First-principles data

Ga2RhRuY (space group I-4m2) by r2SCAN → average net Bader charge per Y atom 1.83 e, average net Bader charge per Ru atom -0.88 e, average net Bader charge per Rh atom -0.96 e, average net Bader charge per Ga atom 0.00 e
Ir3TaY2 (space group P63/mmc) by r2SCAN → average net Bader charge per Y atom 1.67 e, average net Bader charge per Ta atom 1.10 e, average net Bader charge per Ir atom -1.48 e
Hf5Sc5Ge6 (space group Amm2) by r2SCAN → average net Bader charge per Sc atom 1.40 e, average net Bader charge per Hf atom 1.07 e, average net Bader charge per Ge atom -2.06 e
Sc6Ge2AsSe3 (space group C2/m) by r2SCAN → average net Bader charge per Sc atom 1.64 e, average net Bader charge per Ge atom -1.89 e, average net Bader charge per As atom -1.77 e, average net Bader charge per Se atom -1.43 e
Mg3MoN3 (space group Cmcm) by r2SCAN → average net Bader charge per Mg atom 1.70 e, average net Bader charge per Mo atom 0.85 e, average net Bader charge per N atom -1.99 e
Hg4OF6 (space group P63mc) by r2SCAN → average net Bader charge per Hg atom 1.28 e, average net Bader charge per O atom -0.89 e, average net Bader charge per F atom -0.70 e
GaRu2ScC (space group Cmcm) by r2SCAN → average net Bader charge per Sc atom 1.72 e, average net Bader charge per Ru atom -0.33 e, average net Bader charge per Ga atom 0.11 e, average net Bader charge per C atom -1.16 e
VNbAcO6 (space group C2) by r²SCAN+U → average net Bader charge per Ac atom 2.43 e, average net Bader charge per Nb atom 2.86 e, average net Bader charge per V atom 2.22 e, average net Bader charge per O atom -1.25 e
RuZr6N4 (space group Cmcm) by r2SCAN → average net Bader charge per Zr atom 1.70 e, average net Bader charge per Ru atom -2.38 e, average net Bader charge per N atom -1.95 e
Sc2YSb (space group Cmcm) by r²SCAN+rVV10 → average net Bader charge per Y atom 1.13 e, average net Bader charge per Sc atom 0.64 e, average net Bader charge per Sb atom -2.41 e
PuNaH2Br8 (space group P-1) by r²SCAN+rVV10 → average net Bader charge per Na atom 0.87 e, average net Bader charge per Pu atom 2.04 e, average net Bader charge per H atom 0.19 e, average net Bader charge per Br atom -0.41 e
TlKGeS3 (space group C2/m) by r²SCAN+rVV10 → average net Bader charge per K atom 0.85 e, average net Bader charge per Tl atom 0.61 e, average net Bader charge per Ge atom 1.40 e, average net Bader charge per S atom -0.95 e
CoLa2CaBa (space group P4/mmm) by r2SCAN → average net Bader charge per Ba atom 0.52 e, average net Bader charge per Ca atom 1.14 e, average net Bader charge per La atom 0.29 e, average net Bader charge per Co atom -2.10 e
Cu3Au3Al2 (space group Immm) by r2SCAN → average net Bader charge per Cu atom 0.00 e, average net Bader charge per Au atom -1.26 e, average net Bader charge per Al atom 1.89 e
Ti4CrMn5 (space group P4/mmm) by r2SCAN → average net Bader charge per Ti atom 1.08 e, average net Bader charge per Cr atom 0.17 e, average net Bader charge per Mn atom -0.90 e
Al2Rh3V (space group P4/mmm) by r2SCAN → average net Bader charge per V atom 1.14 e, average net Bader charge per Rh atom -1.78 e, average net Bader charge per Al atom 2.09 e